Calculated properties

Calculations on Sr3BeN2O (P4/mmm) with DFT (PBEsol) yield a hole eff. mass (directional harmonic avg.) of 0.683 m0, a Voigt–Reuss–Hill shear modulus of 36.41 GPa, an E_VRH of 95.08 GPa, a C11 of 150.7 GPa and a C12 of 43.61 GPa.
With TM, we obtain for Rb3ClI2 (P-3m1) a hole eff. mass (directional harmonic avg.) of 1.392 m0.
With DFT (PBEsol), we obtain for CdMg3Se3Te (R3m) a wavenumber of the lowest-lying optical phonon at the Brillouin zone centre (negative if imaginary) of 49.72 cm-1, a ⟨ε∞⟩ of 5.626 and a zero-frequency electronic refractive index (directional average) of 2.372.
With GW (G₀W₀@PBEsol), we obtain for ZnBi2ZrO6 (R3) a theoretical E_gap of 4.00 eV.
Calculations on TmBi2O4Br (P4/mmm) (+0.75% biaxial strain in the (001) plane) with HSE06 hybrid DFT yield a mean density of states in a window of roughly ±0.2 eV centred on EF of 0.390 states/eV per atom, a near-EF spin polarization of -100 % and a highest spin moment of any atom of 1.945 μ_B.
Calculations on V2Ir3Al (P4/mmm) with HSE06 hybrid DFT yield a mean density of states in a window of roughly ±0.4 eV centred on EF of 0.560 states/eV per atom.
Calculations on ScIr2In (Fm-3m) (on the lattice of ScNi2In) with r2SCAN meta-GGA yield a dimensionless electron–phonon coupling λel-ph of 0.041 and an electron mean free path at 300 K of 87.18 nm.
Calculations on NbW3MoC5 (P3m1) with HISS yield a mean density of states in a window of roughly ±0.2 eV centred on EF of 0.192 states/eV per atom.
With HSE06 hybrid DFT, we obtain for Sc3Zr (P4/mmm) a mean density of states in a window of roughly ±0.2 eV centred on EF of 1.087 states/eV per atom and a Fermi-surface average of vF of 2.845 10⁵ m/s.
Calculations on In2AlGaS4 (I-42m) with vdW-DF yield a mean density of states in a window of roughly ±0.2 eV centred on EF of 0.134 states/eV per atom.
Calculations on MgGa2 (R32) with r2SCAN meta-GGA yield a mean density of states in a window of roughly ±0.2 eV centred on EF of 0.329 states/eV per atom, a Drude plasma energy ħω_p averaged over directions of 9.274 eV, an intraband plasma frequency ωp (E ∥ c) of 9.483 eV, a mean ρ0 × λ over crystal directions of 7.745 10⁻¹⁶ Ω m² and a c-axis resistivity scaling figure of merit (ρ0λ) of 7.229 10⁻¹⁶ Ω m².
With DFT (PBEsol), we obtain for MgHg2Zn2S5 (Imm2) a theoretical smallest valence-to-conduction band gap at the same k-point of 0.701 eV.
Calculations on TiCu2Al (Fm-3m) with PET-OMAD-S (machine-learned potential) yield a formation energy from the elements of -0.32 eV/atom.
With DFT (PBEsol), we obtain for Hf2WAl3 (R-3m) a C33 of 286.4 GPa, a C44 of 110.3 GPa, a ν (Hill average) of 0.233, a longitudinal wave speed cL in a polycrystal of 5.312 km/s, a shear sound speed (polycrystalline) of 3.135 km/s and a Debye temperature (elastic) of 400.6 K.
Calculations on Ta2WCN2 (Amm2) with PET-MAD-S 1.6 (machine-learned potential) (remark: without LO-TO splitting) yield a highest phonon wavenumber at q = 0 (without LO–TO splitting) of 617 cm-1.
With DFT (PBEsol), we obtain for θ-tantalum nitride (P-6m2) (-1.5% biaxial strain in the (10-10) plane) (remark: without LO-TO splitting) a highest phonon wavenumber at q = 0 (without LO–TO splitting) of 589 cm-1.